DFT results

With rev-vdW-DF2, we obtain for the reaction Hdmpd* → dmpd* + H* on Ru(10-11) (Hdmpd: 2,4-dimethyl-1,3-pentadiene, dmpd: 2,4-dimethylpentadienyl) a carbon-hydrogen distance in the activated complex (bond being broken) of 1.40 Å, an abs(ν_imag) at the TS, rigid slab of 499 cm⁻¹, a Q_ads^TS (Bader, net) of -0.38 e and a zero-point energy correction to the forward activation energy of -0.11 eV.